## K2MgZrSe3S (P1)
SCAN+rVV10 results
directional harmonic mean hole mass ⟨1/mh*⟩⁻¹: 0.714 mₑ

## Ba2IrO4 (I4/mmm), -0.8% biaxial strain parallel to (100)
hybrid DFT (HSE06) results
volume: 15.1 A^3/atom

## Ca2Ti2O5 (P4/mmm)
hybrid DFT (HSE06) results
bulk elastic modulus: 157 GPa

## Ni2ZrTi (C2/m), at a pressure of 5 GPa
DFT-PBEsol results
volume: 14.3 A^3/atom